Computed values

monoclinic Ti<sub>3</sub>Se<sub>4</sub> in C2/m, monoclinic, +1.5% shear strain between [001] and [010]; r2SCAN; electronic DOS in a window of about ±0.2 eV centered on the Fermi energy: 0.568 states/eV per atom; spin polarization near E<sub>F</sub>: 46.24 %; largest local magnetic moment (spin contribution): 1.177 μ_B; E<sub>strained</sub> − E<sub>unstrained</sub>: 0.614 meV per atom; shear stress component: 0.658 GPa
Pt3Fe in Pm-3m, on the lattice of Co3Fe; PBEsol; electronic DOS in a window of about ±0.2 eV centered on the Fermi energy: 1.098 states/eV per atom; average v<sub>F</sub>: 3.719 10⁵ m/s; spin polarization near E<sub>F</sub>: -28.88 %; largest local magnetic moment (spin contribution): 2.409 μ_B; vs measured: unstrained Pt3Fe (Cu3Au type, Pm-3m): ordered moment = 3.3 μB (for Fe, 0 K, saturation moment)
C11b Cr2Al in I4/mmm; PBEsol; electronic DOS in a window of about ±0.2 eV centered on the Fermi energy: 0.857 states/eV per atom; average v<sub>F</sub>: 2.731 10⁵ m/s
cubic Ir<sub>3</sub>Hf in Pm-3m, cubic; revPBE; electronic DOS in a window of about ±0.2 eV centered on the Fermi energy: 0.734 states/eV per atom; average v<sub>F</sub>: 4.718 10⁵ m/s; polycrystalline shear modulus in the Voigt-Reuss-Hill approximation: 150.8 GPa; polycrystalline Young's modulus (Hill): 381.0 GPa; C11: 399.4 GPa; C12: 202.4 GPa
orthorhombic NiPdCoFe<sub>3</sub> in Amm2, orthorhombic, +1.5% uniaxial strain along [001]; PBEsol; electronic DOS in a window of about ±0.2 eV centered on the Fermi energy: 0.855 states/eV per atom; spin polarization near E<sub>F</sub>: -55.35 %; largest local magnetic moment (spin contribution): 2.774 μ_B; E<sub>strained</sub> − E<sub>unstrained</sub>: 1.009 meV per atom; axial stress under uniaxial loading (tensile positive): 1.833 GPa
orthorhombic Bi<sub>2</sub>AlPbLi in Pmmm, orthorhombic, +3.6% biaxial strain in the (001) plane; PBEsol (remark: doubtful: the k-mesh, or the interpolation on it, may be too coarse); electronic DOS in a window of about ±0.2 eV centered on the Fermi energy: 0.568 states/eV per atom
Ti4Mo2CN in P-3m1; PBEsol; electronic DOS in a window of about ±0.2 eV centered on the Fermi energy: 0.910 states/eV per atom
Pt4GeSi3 in Pm, on the lattice of Ni4GeSi3; r2SCAN+rVV10; electronic DOS in a window of about ±0.2 eV centered on the Fermi energy: 0.178 states/eV per atom